According to DFT-PBE, ordered Fe₃Al₀.₅In₀.₅C (Fm3̄m) (remark: doubtful: it includes the strain energy of another functional's geometry) has an energy relative to the composition-weighted average of Fe₃AlC and Fe₃InC in their Pm3̄m forms of 9.086 meV per atom.